Simulation summary

| Formula | Space group | Case | Method | Result |
|---|---|---|---|---|
| AgCu3Ni2Sn2 | Pm | (001)-plane biaxial strain: +2% | SevenNet-l3i5 (machine-learned potential) | energy relative to the unstrained cell 4.807 meV/atom; mean in-plane stress, positive in tension 2.532 GPa |
| ordered In0.5Ga0.5P0.75As0.25 | R3m | (0001)-plane biaxial strain: +3% | RPBE | energy relative to the unstrained cell 16.61 meV/atom; mean in-plane stress, positive in tension 3.310 GPa |
| Cs2SnBrI5 | I4mm | (001)-plane biaxial strain: +1.2% | PET-MAD-S 1.6 (machine-learned potential) | energy relative to the unstrained cell 0.456 meV/atom; mean in-plane stress, positive in tension 0.135 GPa |
| HfSe2 | - | 2D slab, +1% in-plane biaxial strain | r2SCAN+SOC | energy relative to the unstrained cell 2.786 meV/atom; mean in-plane stress, positive in tension 1.128 N/m |
| Sn2GeSi4 | R3m | (0001)-plane biaxial strain: +0.5% | SevenNet-0 (machine-learned potential) | energy relative to the unstrained cell 0.305 meV/atom; mean in-plane stress, positive in tension 0.399 GPa |
| TiGeSi | Fdd2 | uniaxial strain ∥ [010]: +1.5% | MACE-MPA-0 (machine-learned potential) | energy relative to the unstrained cell 2.973 meV/atom; uniaxial stress, positive in tension 4.186 GPa |
| ordered Hg0.5Zn0.5Se0.5Te0.5 | P3m1 | (11-20)-plane biaxial strain: -1.5% | Stillinger-Weber (force field) | energy relative to the unstrained cell 3.419 meV/atom; mean in-plane stress, positive in tension -1.302 GPa |
| AlN | F-43m | +2.4% uniaxial strain along [111] | MACE-MPA-0 (machine-learned potential) | energy relative to the unstrained cell 7.301 meV/atom; uniaxial stress, positive in tension 9.160 GPa |